DFT results

crystal & space group & system & method & remark & result \\
\hline
gas-phase protolysis Ru(EtCp)(dmpd) + N2H4 → Ru(NH2NH)(EtCp) + Hdmpd & - & Hdmpd: 2,4-dimethyl-1,3-pentadiene, dmpd: 2,4-dimethylpentadienyl & PBE0-D3(BJ)//ωB97X-D3(BJ) & the same calculation in ωB97M-V missed its lab check on activation energies; the saddle lies below the separated products & singlet TS enthalpy relative to isolated reactants (T = 298 K) 70.1 kJ mol⁻¹ \\
ordered Hf$_{0.5}$Zr$_{0.5}$O$_2$ & Pc, #7 & Si$_{\mathrm{Hf}}$ center, polar orthorhombic phase, Hf and Zr in alternate (001) planes, charge 0, C1 symmetry, local vibrational mode: the 3rd highest of 3, mostly of atoms other than the defect's Si & RPBE at r²SCAN's lattice & its lab check passed, but had no case like this; the structure may be metastable in r2SCAN & ω$_{harm}$ 831 cm-1 \\
gaseous Co(tBu-dad)⁺ & - & triplet, cation of: (1,4-di-tert-butyl-1,4-diazabutadiene)cobalt & ωB97X-D3(BJ) & - & Hirshfeld charge q(Co) 0.35 e; Hirshfeld charge on the 1,4-di-tert-butyl-1,4-diazabutadiene ligand 0.65 e; Hirshfeld spin on Co 1.96; Hirshfeld spin population on the 1,4-di-tert-butyl-1,4-diazabutadiene ligand 0.04 \\
near-interface V_O, monoclinic ZrO$_2$(001) on amorphous SiO$_2$ & - & 0.6 Å into the amorphous SiO2 from interface 1, at a site bonded to 1 Si + 1 Zr & HSE06 & one site in one model; this method missed its lab check & trap level E$_t$(+2/0) above E$_V$ of monoclinic ZrO$_2$ 4.23 eV; (+2/0) charge transition level below the CBM of monoclinic ZrO$_2$ 0.98 eV; ε(+2/0) − E$_{VBM}$, a-SiO$_2$ 4.76 eV; depth of the (+2/0) defect level below the conduction band edge of amorphous SiO$_2$ 2.71 eV; trap level E$_t$(0/-1) above E$_V$ of monoclinic ZrO$_2$ 4.99 eV; (0/-1) charge transition level below the CBM of monoclinic ZrO$_2$ 0.21 eV \\
free pair of neutral vanadium and cadmium atoms & - & lowest electronic state found, head-on collision, by centre-of-mass energy & scalar-relativistic LDA & not checked against measurements & distance of closest approach at 1000 eV 0.603 angstrom; distance of closest approach at 3000 eV 0.4191 angstrom \\
β-Si$_3$N$_4$(0001) slab with coverages of 6.0 nm⁻² for Si-H and 6.0 nm⁻² for NH & - & reaction N-H* + RuO4 → N-RuO3(OH)*, 1.50 nm² cell, gas at 10 Pa & transition-state theory on HSE06-D3(BJ)//r²SCAN+rVV10 & r2SCAN+rVV10 missed its lab check on sticking probabilities; an electron probably moves on adsorption; its electronic state is in doubt; the product can fall back, so it assumes a further step that takes 1 s; with estimated vibrations & log10(net TOF / s⁻¹) at 150 °C, without competing reactions -25.4; log10(net TOF / s⁻¹) at 250 °C, without competing reactions -22.8; log10(net TOF / s⁻¹) at 350 °C, without competing reactions -21.0; log10(net TOF / s⁻¹) at 450 °C, without competing reactions -19.7 \\
the reaction CH3CHCH2N(CH3)CH3* → CH3N(CH3)CH2CHCH2* + H* on Ni/Si-terminated NiSi(111) & - & - & r²SCAN+rVV10//rev-vdW-DF2 & the same calculation in rev-vdW-DF2 missed its lab check & E$_a$ from the adsorbed reactant 1.73 eV \\
a single Au adatom at a close-packed step of Cu(100) & - & - & transition-state theory on RPBE with r²SCAN+rVV10's prefactor & the same calculation in r2SCAN+rVV10 missed its lab check on barriers & hop-over (roll-over) step-descent rate per path at 25 °C 740 s⁻¹; hop-over (roll-over) step-descent rate per path at 100 °C 59000 s⁻¹; hop-over (roll-over) step-descent rate per path at 250 °C 8.5e+06 s⁻¹; hop-over (roll-over) step-descent rate per path at 400 °C 1.3e+08 s⁻¹ \\
La$_2$CCl & R-3m, #166 & - & r²SCAN + Boltzmann transport with electron-phonon scattering & this method missed its lab check on Hall coefficients for a constant mean free path; so anisotropic that a polycrystal's value can lie far from the mean & ordinary low-field Hall coefficient R$_H$ for B ∥ a at 295 K (negative for electrons) -5.00 ×10⁻¹⁰ m³/C; 295 K low-field ordinary Hall coefficient (B along c, electrons negative, holes positive) -4.25 ×10⁻¹⁰ m³/C; orientationally averaged weak-field ordinary Hall coefficient at 295 K -4.75 ×10⁻¹⁰ m³/C; μ$_{Hall}$ (295 K, e-ph scattering only, from direction-averaged quantities) 10 cm²/(V s) \\
ordinary-density a-SiO$_2$ from a bond-switching model, with one extra Li atom & - & charge +1, mean over cells & PBEsol on r²SCAN geometries & not checked against measurements; the glass is a bond-switching model & E$_m$ for migration 10 Å away from the lowest-energy site 0.60 eV \\
the reaction CH3CH(CH2)CH3* → CH3C(CH2)CH3* + H* on Al/Co-terminated CoAl(110) & - & - & harmonic transition-state theory on rev-vdW-DF2 & this method missed its lab check on barriers & log10(k$_f$/s⁻¹) at 200 °C 11.3; log10(k$_f$/s⁻¹) at 300 °C 11.4; log10(k$_f$/s⁻¹) at 400 °C 11.5; base-10 logarithm of the per-site reverse rate constant in s⁻¹ at 300 °C and unit coverages 5.7 \\
gaseous MnCp(OH) & - & name: (cyclopentadienyl)(hydroxo)manganese & B2GP-PLYP-D3(BJ)//ωB97X-D3(BJ) & not checked against measurements; spin-contaminated & adiabatic ionization energy 7.98 eV; adiabatic electron affinity EA_ad 0.21 eV; vertical detachment energy of the anion 0.46 eV \\